DFT results

orthorhombic GaAl4N5 in Imm2 by DFT (PBEsol) -> longitudinal sound speed in the polycrystalline material 9.555 km s⁻¹, aggregate shear-wave velocity VS 5.475 km s⁻¹, Debye temperature ΘD from the average sound velocity 822.9 K
rhombohedral MgZnO2 in R3m by DFT (r2SCAN) -> V/N 11.8 A^3/atom